Crystal; Symmetry; Case; Theory; Result
Ag1 La1 Te2; P2/m, no. 10; -; G0W0 with spin-orbit coupling; calculated bandgap energy 1.3 eV
Cl2 Pb2 Te1; Pnma, no. 62; -; r2SCAN+rVV10; total magnetic moment per atom 0.0 μB per atom
chalcopyrite CuAlS2; I-42d; -; r2SCAN; "modulus of rigidity 38 GPa; Young's modulus E 100 GPa"
Ta8Al16C21; R3m; no spin; r2SCAN; formation enthalpy -0.2 eV atom⁻¹
AgHg2GaSe4; I-4; -; HSE06; calculated E_g^dir 0.51 eV
Mg27TeSe26; Fm-3m; (100) surface; r2SCAN; specific surface energy 0.4 J m-2
Zr6C3O2; C2/m; interstitial Pd; r2SCAN; "binding energy of a single interstitial Pd atom -1.65 eV; relaxation volume of one Pd interstitial 16.6 Å³; net cell magnetic moment change ΔM for one added Pd atom 0.00 μB"
(10-10)-oriented hexagonal FeInO3 surface; -; -; r2SCAN+U; ΔE_ads(NH3) at a metal/metalloid cation site -1.21 eV